crystal; space group; system; theory; mean transverse strain [%]
Hg3S6Te2Zn5; P3m1; +0.5% [0001] uniaxial strain; r²SCAN; -0.146
CaO6RuSb2; R3; -4.5% [0001] uniaxial strain; GGA-PBEsol; 0.526
K2O7SrTa2; I4/mmm; -2% [110] uniaxial strain; HSE; 0.594
AgAu7CuSn2; Cm; -2.25% [100] uniaxial strain; r²SCAN; 1.106
Co6Ge6U; P6/mmm; +2.4% [11-20] uniaxial strain; GGA-PBEsol; -0.535
vanadium dioxide(R); -; +1.5% [110] uniaxial strain; r²SCAN; -0.197
HfIn2MgO6; R-3; -1% [1-100] uniaxial strain; HSE; 0.293
rhodochrosite (MnCO3); R-3c; +1% uniaxial strain along [0001]; r²SCAN; -0.239
Hg6S4SeTe; P3m1; -3% [11-20] uniaxial strain; r²SCAN; 1.081
In6O12W; R-3; +2.4% [0001] uniaxial strain; r²SCAN; -0.765
Ge2TeSe; P4/mmm; -0.5% uniaxial strain along [110]; r2SCAN+rVV10; -0.004
CoGa3Ge2Sc3; P-62m; +1.5% [1-100] uniaxial strain; r²SCAN; -0.331
Au2InZr3; P4/mmm; +1% [001] uniaxial strain; r²SCAN; -0.462
ZnInF6; R-3; -1.2% uniaxial strain along [0001]; r²SCAN; 0.703
CsLa2O4Rb; P-6m2; -3% [1-100] uniaxial strain; HSE; 0.835
Ga7N5P2; I-4m2; +2% [001] uniaxial strain; r²SCAN; -0.643
niobium monosulfide; P-6m2; +1.5% [1-100] uniaxial strain; r²SCAN; -0.374
hexagonal Sb2Te; P-3m1; +1.5% uniaxial strain along [11-20]; r2SCAN+D3(BJ); -0.585
La2YScO6; P-6m2; -3% uniaxial strain along [0001]; HSE; 0.598
GaNTi2 MAX phase; -; +0.8% [1-100] uniaxial strain; r²SCAN; -0.175
RhTi2; I4/mmm; +1.5% [001] uniaxial strain; r²SCAN; -0.430
CrIr3; P6_3/mmc; +1.5% [0001] uniaxial strain; GGA-PBEsol; -0.324
LaCuO3; R-3c; +2% uniaxial strain along [11-20]; r²SCAN; -0.689
Ga2TeSe4; I4/m; -1% uniaxial strain along [001]; HSE; 0.337